Calculated properties

* aqueous reaction of water with the Sc₂O₃ model cluster ScF₂(H₂O)-OSc(OH)₂(H₂O) that breaks the Sc–O bond, hydrolyzed in pure water, 3 more waters included explicitly: ωB97M-V/C-PCM//B3LYP-D4 (remark: this method missed its lab check; includes the metal's uptake of water; the metal may hold too few waters; forms with a further bridge, which can be much lower, were left out) complexation free energy at 25 °C (reactant complex minus separated reactants) -105.5 kJ/mol, transition-state Gibbs energy with respect to the separated reactants (Sc–O scission, 25 °C) -45.6 kJ/mol, G(product complex) − G(separated reactants) at 25 °C -69.5 kJ/mol
* amorphous In-Ga-Zn-O (In:Ga:Zn = 5:1:3), In atom (bonded to 6 O at 2.13 to 2.37 Å), defect-free quenched configuration #1: LAK on r2SCAN geometries (remark: such values missed their lab check, which had only other elements; a learned potential made the glass) C_Q(¹¹⁵In) 187 MHz
* bare molybdenum(110), reaction MoO2Cl2 → MoO2Cl2* (between the inhibitors) at a full inhibitor layer of trimethoxy(propyl)silane (bound by Si(nPr)(OMe)3 → SiC5H13O2* + CH2O* + ½ H2; 2.0 per nm²), supercell area of 1.54 nm²: optB88-vdW//r2SCAN+rVV10 (remark: not checked against measurements) reaction energy to the adsorbed products, relative to the separated reactants -3.64 eV
* α-quartz SiO₂(0001) surface with 9.7 geminal OH groups per nm², etch step (*O)2SiF(OH) + HF(g) + NH3(g) → (*O)2SiF2 + H2O(g) + NH3(g) (HF replacing OH, with NH3 as the proton's relay), in-plane cell area of 1.44 nm²: HSE06-D3(BJ)//r2SCAN+rVV10 with a ωB97M-V cluster correction (remark: r2SCAN+rVV10 missed its lab check on barriers; a higher saddle may lie on the way; the saddle covers only a later part of the step; the saddle may be that of another motion) transition state energy E_TS referenced to the free reactants -0.59 eV
* clean 2×1 two-atomic-layer Ge film on Si(001), reaction GeH4(g) → GeH3* + H* (dissociative adsorption) at the two atoms of one dimer (bare Ge and bare Ge), surface supercell of 2.36 nm²: transition-state theory on HSE06-D3(BJ)//r2SCAN+rVV10 (remark: r2SCAN+rVV10 missed its lab check on barriers) log10 of the rate constant in s⁻¹ from the adsorbed state at 800 °C 8.8, log10 of the rate constant in s⁻¹ from the adsorbed state at 1000 °C 9.3
* perovskite-phase SrTiO₃ with La occupying 1 of the Sr sites and Al occupying 1 of the Ti sites in 4 formula units, lowest arrangement found, (110) film at -2% biaxial strain, space group Pm: DFT (PBEsol) (remark: not checked against measurements; for one orientation of the dopants; its symmetry isn't settled) lowest zone-centre optical mode frequency (20-atom cell, LO–TO splitting neglected) 21 cm⁻¹, highest zone-centre optical phonon frequency in the 20-atom cell without LO-TO splitting 850 cm⁻¹
* am-InGaZnO₄, O atom (bonded to 4 Zn; 2.56 Å from the defect) at an O vacancy (charge +2; the missing O was bonded to 1 In, 1 Ga and 2 Zn; nearest metals Zn at 1.9 Å, Ga at 2.1 Å, Zn at 2.5 Å, In at 3.0 Å and Ga at 3.1 Å): r2SCAN meta-GGA (remark: not checked against measurements; a learned potential made the glass; without the cell's charged background, about 0.2 eV higher per unit of positive charge; with the core hole its sign may differ) O 1s binding energy shift in the initial-state approximation, relative to the O mean in the pristine film 0.62 eV, initial-state oxygen 1s core-electron binding energy minus that of the same atom without the defect 0.52 eV
* polar tetragonal (P4mm) BaTiO₃(001) slab between the (001) faces of two short-circuited platinum electrodes, 16 cation planes thick, ending in TiO2 below and BaO above, fcc Pt strained to fit the film, abrupt single-domain model, polarized toward the top interface, reached by spontaneous reversal from the opposite polarity, at the interface that the polarization points toward: r2SCAN+rVV10 (remark: not checked against measurements) interfacial Ba–Pt contact density (Ba in the film, Pt in the electrode) 31.8 per nm², minimum d(Ba–Pt) across the interface (film Ba, electrode Pt) 3.17 Å, avg. contact length, film Ba to electrode Pt 3.98 Å
* a-HfO₂ slab with 6.7 surface OH per nm², reaction OH* + SiMe3(NHSiMe3) → hmds* + H2O (SiMe3(NHSiMe3) = hexamethyldisilazane), supercell area of 1.19 nm²: HSE06-D3(BJ)//r2SCAN+rVV10 (remark: not checked against measurements; one patch of a glass that a learned potential made) reaction energy to the adsorbed products, relative to the separated reactants -0.39 eV, overall energy change of reaction from isolated reactants to isolated products 0.53 eV, reaction energy from the separated reactants to the separated products, with the surface annealed 0.22 eV, desorption energy of the gaseous by-product 0.92 eV
* the Al adatom on Al-terminated D513 Ni2Al3(10-10), ideal cut, lowest-energy termination: RPBE (remark: not checked against measurements) effective energy of formation at 300 °C with respect to the bulk stoichiometric crystal 0.02 eV
* free pair of neutral calcium and molybdenum atoms, lowest-energy electronic solution found, interaction potential in units of the bare nucleus–nucleus Coulomb energy: scalar-relativistic r2SCAN (remark: not checked against measurements) screening function φ(1.2 Å) 0.00499, screening function φ(1.3 Å) 0.00351, screening function φ(1.4 Å) 0.00240, screening function φ(1.5 Å) 0.00161, screening function φ(1.6 Å) 0.00107, screening function φ(1.8 Å) 0.000489
* the aqueous cleavage of the Si-O bond of Si(NHSiH3)(OSiH3)(OH)-OSiH3 (a cluster model of silicon oxynitride) by F⁻, 3 further explicit waters, etchant at 1 mol/L, associative path: ωB97M-V/SMD//B3LYP-D4 (remark: this method missed its lab check) complexation free energy at 25 °C (reactant complex minus separated reactants) 25.1 kJ/mol, Gibbs free energy of the first transition state (Si-F bond formation) relative to the separated reactants at 25 °C 34.2 kJ/mol, G_rel of the intermediate (adduct, 25 °C, separated reactants as reference) 22.7 kJ/mol, G(TS2) − G(separated reactants) for the Si–O bond-breaking step at 25 °C 66.7 kJ/mol, G(product complex) − G(separated reactants) at 25 °C 33.5 kJ/mol
* AlN, arsenic replacing aluminum (As_{Al}), direction-averaged, q = +2, n_def = 1e20 cm⁻³, carrier-phonon scattering not included: PBEsol (partly with r2SCAN force constants) + T-matrix and Boltzmann transport (remark: the same calculation in r2SCAN missed its lab check on dopants that give free carriers; the defect's scattering is probably a little low) lattice thermal conductivity κ_L at room temperature for a boundary mean free path of 20 nm 28.5 W/m·K, lattice thermal conductivity κ_L at room temperature for a boundary mean free path of 100 nm 60.3 W/m·K, lattice thermal conductivity κ_L at room temperature for a boundary mean free path of 1000 nm 105 W/m·K
* Al [Fm-3m], Al divacancy: DFT (PBEsol) (remark: not checked against measurements) pair binding energy (2 × Al vacancy, positive if bound) 0.02 eV
* F-43m SiGe host with nitrogen incorporated at 3.7% of the germanium lattice positions (8.7×10²⁰ cm⁻³), long-range-ordered alloy, periodic impurities in the neutral charge state, lattice vectors from r2SCAN before doping, defect point group 3m, SOC off: r2SCAN meta-GGA (remark: not checked against measurements; another form is close in energy, and other methods may prefer it) energy of the lowest majority-spin VBM-derived level relative to the undoped VBM -0.076 eV, spectral weight carried by the lowest level split from the top of the valence band, for majority spin 60 %, doping-induced energy shift of the second-lowest VBM sublevel, majority spin -0.030 eV, spectral weight of the next-to-lowest majority-spin level formed by the splitting of the top of the valence band 25 %
* amorphous In-Ga-Zn oxide (In:Ga:Zn = 2:1:2), In atom (bonded to 6 O; 3.71 Å from the defect) at an O vacancy holding one H (charge +1; as H on metal; the missing O was bonded to 2 In and 2 Zn; nearest metals In at 2.1 Å, In at 2.3 Å, Zn at 2.5 Å, Zn at 3.1 Å and In at 3.7 Å): r2SCAN meta-GGA (remark: not checked against measurements; a learned potential made the glass; without the cell's charged background, about 0.2 eV higher per unit of positive charge; with the core hole its sign may differ) In 1s binding energy shift in the initial-state approximation, relative to the In mean in the pristine film 0.16 eV, initial-state indium 1s core-electron binding energy minus that of the same atom without the defect 0.17 eV
* inward diffusion of S at the Ni/Si-terminated NiSi(111) surface, axes b < a < c, 1.3 S atoms/nm², from its most stable site on the surface to that up to 2.15 Å deep: RPBE on rescaled rev-vdW-DF2 geometries (remark: not checked against measurements; the saddle leads to a state with a displaced host atom) overall activation energy (no ZPE) 4.27 eV
* gaseous SiEtF, name: ethylfluorosilicon: r2SCAN-D4//ωB97X-D3(BJ) (remark: not checked against measurements) vertical ionisation energy (VIE) 8.56 eV, AIE 8.24 eV, vertical electron affinity (VEA) 0.52 eV, vertical photodetachment energy of the anion 0.79 eV
* the reaction CH3CCH* + O* → CH2CCH* + OH* on W(110): rev-vdW-DF2 (remark: not checked against measurements) ΔE of reaction with adsorbates at infinite separation 1.38 eV
* clean (0001) surface of cobalt, surface Co atom (bonded to H and 9 Co; level with the adsorbate-free surface's top heavy atom; one of 6 alike) beside reacted AsH3 (split into As (on Co) and 3 × H (on Co)), adsorbed at an areal density of 1.19/nm²: r2SCAN+rVV10 (remark: other products may be lower) Co–H bond length 1.73 Å, min. Co-Co bond distance 2.40 Å, d_max(Co–Co) 2.48 Å
* B-Ta₂O₅, silicon replacing oxygen (Si_{O}), Wyckoff site 4e with 2 Ta neighbors at an average distance of 1.91 Å, chemical potentials set to those of the pure elements: HSE06 hybrid DFT (remark: a lower state may be missing; not checked against measurements) defect formation energy of the +2 charge state for E_F at the valence band edge -0.85 eV
* polar orthorhombic (Pca21) Hf0.5Zr0.5O2 with Ge on 18.8% of the cation sites, stress-free, one quasi-random Hf13Zr13Ge6O64 cell, uniform polarization reversal with oxygen crossing the cation planes, through Pbcm: r2SCAN+rVV10 (remark: the polar phase is strongly distorted) mean displacement of the anion sublattice relative to the cation sublattice 0.984 Å, path-averaged Z* per anion -2.03 e
* otherwise H-saturated Si(001)(2×1) containing rebonded SB steps, reaction Si3H8(g) → Si2H5* + SiH3* (dissociative adsorption) at two neighbouring rebonded atoms at a step's foot (bare Si and bare Si), surface supercell of 4.73 nm²: transition-state theory on HSE06-D3(BJ)//r2SCAN+rVV10 (remark: r2SCAN+rVV10 missed its lab check on barriers; a barrierless path may exist) log rate (base 10, s⁻¹ per free site) with the gas at 1 Torr as the initial state, at 600 °C 4.2, log rate (base 10, s⁻¹ per free site) with the gas at 1 Torr as the initial state, at 800 °C 3.7, log rate (base 10, s⁻¹ per free site) with the gas at 1 Torr as the initial state, at 1000 °C 3.3, log10 of the rate constant in s⁻¹ from the adsorbed state at 400 °C 10.7, log10 of the rate constant in s⁻¹ from the adsorbed state at 600 °C 11.0, log10 of the rate constant in s⁻¹ from the adsorbed state at 800 °C 11.2
* wurtzite CoO(0001) with 5.7 bridging OH per nm² (a model of native cobalt oxide), tricarbonyl(trimethylenemethane)ruthenium adsorbed on a full inhibitor layer of acetylacetone (enol) (bound by Hacac + OH* → C5H7O2* + H2O; 2.8 per nm²), supercell area of 1.40 nm²: transition-state theory on rev-vdW-DF2//r2SCAN+rVV10 (remark: not checked against measurements; this method nearly closes the oxide's gap; with estimated vibrations) 150 °C rate constant for desorption as the intact molecule, as log10(k/s⁻¹) 12.8